Simulation summary

With PBE0-D3(BJ), we obtain for the gas-phase reaction Ti(C5Me5)(OMe)3 + HF → TiF(OMe)3 + C5Me5H (remark: not checked against measurements) a reaction enthalpy at 298 K of -37.5 kJ/mol and a reaction entropy at 298 K and 1 bar of 58 J/(mol K).